{"compound": "BiTeS", "space_group": "No. 12", "system": "(1 1 0) surface plane, 8.2 Å film", "method": "LDA", "remark": "doubtful", "workfunction [eV]": 4.5}
{"compound": "PdAu2Sn4", "space_group": "C2/m", "system": "(110) surface, 11.7 Å film", "method": "vdW-DF3-opt1", "workfunction [eV]": 4.5}
{"compound": "AlCuCa", "space_group": "No. 62", "system": "(1 0 0) surface plane, 10.5 Å film", "method": "HSE06", "workfunction [eV]": 3.9}
{"compound": "Ga2NiY", "space_group": "No. 63", "system": "(0 0 1) surface plane, 9.9 Å film", "method": "r2SCAN", "workfunction [eV]": 4.3}
{"compound": "InPd2La2", "space_group": "No. 127", "system": "(1 0 0) surface plane, 11.7 Å film", "method": "HSE06", "workfunction [eV]": 2.8}
{"compound": "SnPtMg2", "space_group": "No. 194", "system": "(11-20) surface plane, 11.5 Å film", "method": "HSE06", "workfunction [eV]": 4.2}
{"compound": "Pt2Ta", "space_group": "No. 71", "system": "(0 0 1) surface plane, 12.7 Å film", "method": "MVS", "workfunction [eV]": 5.0}
{"compound": "Rh3Si", "space_group": "No. 140", "system": "(1 0 1) surface plane, 4.3 Å film", "method": "MS1", "workfunction [eV]": 4.9}
{"compound": "NiPdTaTe3", "space_group": "No. 11", "system": "2D form, 2 layers", "method": "HSE06+D3(BJ)", "workfunction [eV]": 4.8}
{"compound": "InCu2Pt3", "space_group": "No. 65", "system": "(0 1 0) surface plane, 18.1 Å film", "method": "PBEsol", "workfunction [eV]": 4.9}
{"compound": "YLa4Se5", "space_group": "No. 139", "system": "(1 1 0) surface plane, 11.9 Å film", "method": "vdW-DF2", "workfunction [eV]": 2.9}
{"compound": "AlNiRh2", "space_group": "No. 225", "system": "(1 1 0) surface plane, 8.3 Å film", "method": "PBEsol", "workfunction [eV]": 5.0}